DFT results

When C$_{4}$H$_{3}$BrO$_{4}$ [P-1] is calculated with r2SCAN+rVV10, the nearest neighbours (H–O) is 1.00 Å, the nearest neighbours (C–H) is 1.08 Å, the nearest neighbours (C–O) is 1.23 Å, the nearest neighbours (C–C) is 1.34 Å and the nearest neighbours (C–Br) is 1.87 Å.

We ran r2SCAN on MgRuSnZr [F-43m] and found that its calculated least direct gap is 1.06 eV and its calculated band gap with spin-orbit coupling is 1.05 eV.

We ran r2SCAN+rVV10 on B$_{2}$CaH$_{8}$O$_{8}$ [P-1] and found that its elastic constant (C11) is 95.9 GPa, its elastic constant (C12) is 45.2 GPa, its elastic constant (C13) is 31.0 GPa, its elastic constant (C22) is 92.4 GPa, its elastic constant (C23) is 25.7 GPa and its elastic constant (C33) is 79.4 GPa.

When CdGa$_{4}$O$_{8}$Sr [Imm2] is calculated with r2SCAN with spin–orbit coupling, the valence spin splitting is 0.00 meV and the conduction spin splitting is 0.00 meV.

When NiPrSb$_{2}$ [P4/nmm] is calculated with r2SCAN (remark: 4f levels left out), the calculated band gap with spin-orbit coupling is 0.00 eV.

When CrV$_{5}$W$_{2}$ [I4/mmm] is calculated with r2SCAN, the field gradient Vzz (W) is -4.52 ×10²¹ V/m², the field gradient's asymmetry (W) is 0.92, the field gradient Vzz (Cr) is 0.45 ×10²¹ V/m², the field gradient's asymmetry (Cr) is 0.00, the quadrupole coupling size (Cr) is 1.63 MHz and the highest NQR line (Cr) is 0.814 MHz.

We ran r2SCAN+rVV10 on ScSe$_{8}$Y$_{6}$ [Fm-3m] and found that its interband ε2 (3 eV) is 0.74 and its interband ε2 (5 eV) is 6.7.

We ran r2SCAN on MnAu4Ga [P-1] and found that its states at the Fermi level per eV per atom of its element (Mn 3d) is 0.29, its states at the Fermi level per eV per atom of its element (Au 5d) is 0.078, its states at the Fermi level per eV per atom of its element (Ga 4s) is 0.14 and its states at the Fermi level per eV per atom of its element (Ga 4p) is 0.34.